LiSr2IO6 (space group Fm-3m) | DFT-PBE | density: 5.26 g/cm3 | cohesive energy: 4.29 eV/atom
HgCrF5 (space group C2/c) | r2SCAN+U | density: 5.87 g/cm3 | ΔE vs. competing phases: 32 meV atom⁻¹
ordered Cs2.5Na0.5S (space group I4/mcm) | DFT-PBE | density: 2.68 g/cm3 | cohesive energy: 2.08 eV/atom
KCo2Se2 (space group I4/mmm) | DFT (r2SCAN) | density: 5.02 g/cm3 | cohesive energy: 3.68 eV/atom | electronic density of states at the Fermi level N(E_F): 0.43 per eV per atom
Lu2Mn3Rh (space group Cmcm) | DFT (r2SCAN) | density: 9.56 g/cm3 | cohesive energy: 4.34 eV/atom | electronic density of states at the Fermi level N(E_F): 0.77 per eV per atom
ε-NbN (space group P63/mmc) | DFT (r2SCAN) | density: 8.25 g/cm3 | ΔE vs. competing phases: -99 meV atom⁻¹ | cohesive energy: 6.94 eV/atom | electronic density of states at the Fermi level N(E_F): 0.13 per eV per atom [expt.: NbN (NaCl type, Fm-3m): cohesive energy 7.405 eV per atom; NbN (fcc, Fm-3m): density 8.47 g/cm³]
Ba2ReO4 (space group I4/mmm) | r2SCAN+rVV10 | density: 8.10 g/cm3 | ΔE vs. competing phases: -5 meV atom⁻¹ | cohesive energy: 5.97 eV/atom
cubic double perovskite Sr2AlNbO6 | DFT (r2SCAN) | density: 5.50 g/cm3 | ΔE vs. competing phases: -48 meV atom⁻¹ | cohesive energy: 6.36 eV/atom
Cu5Sn2Te7 (space group C2) | DFT-PBE | density: 5.95 g/cm3 | ΔE vs. competing phases: -13 meV atom⁻¹ | cohesive energy: 3.06 eV/atom | electronic density of states at the Fermi level N(E_F): 0.31 per eV per atom
Mn5Ge3 (space group P63/mcm) | DFT (r2SCAN) | density: 7.30 g/cm3 | cohesive energy: 3.67 eV/atom | electronic density of states at the Fermi level N(E_F): 0.412 per eV per atom
LaOsAl4Si2 (space group P4/mmm) | DFT-PBE | density: 5.51 g/cm3 | ΔE vs. competing phases: -1 meV atom⁻¹ | cohesive energy: 4.92 eV/atom | electronic density of states at the Fermi level N(E_F): 0.37 per eV per atom
KVF3 (space group C2221) | r2SCAN+U | density: 3.33 g/cm3 | ΔE vs. competing phases: 47 meV atom⁻¹